Formula	Space group	Case	Method	Remark	Result	observed
B2 AuZn	Pm-3m, cubic	under 10 GPa	r2SCAN	-	room-temperature resistivity 6.1 μΩ·cm	AuZn (Pm-3m) at ambient pressure: resistivity = 7.9 μΩ cm (298 K)
AuAg2In	P-3m1	-	AM05	doubtful	density of states within about 0.2 eV of the Fermi energy 0.348 states/eV per atom; Fermi velocity averaged over the Fermi surface 9.090 10⁵ m/s	-
LiYSe2	R-3m, rhombohedral	-	LDA	-	mean atomic volume 21.5 Å³/atom	-
Cu3LaAl2O6	C2/m, monoclinic	-	r2SCAN	-	volumetric mass density 5.466 g cm⁻³; average nearest-neighbor distance ⟨dNN⟩ 1.904 angstrom; lattice constant a 5.425 angstrom; lattice parameter b 9.420 angstrom; c-axis length 5.970 angstrom; cell angle beta (conventional cell) 107.3 deg	-
CsO	P63/mmc, hexagonal	-	PBEsol	-	calculated minimum vertical band gap 2.204 eV	-
A15 V3Ir	Pm-3n, cubic	-	r2SCAN	-	density of states within about 0.2 eV of the Fermi energy 0.509 states/eV per atom	-
CdTe	Cmc21, orthorhombic	-	HSE06@PBE	-	calculated band gap 1.48 eV	CdTe (β, F-43m): band gap = 1.44 eV (300 K)
ZrS	P4/nmm	+6.75% shear strain between [100] and [001]	PET-OMat-S (machine-learned potential)	-	strain energy Es 3.768 meV/atom; tangential stress 1.345 GPa	-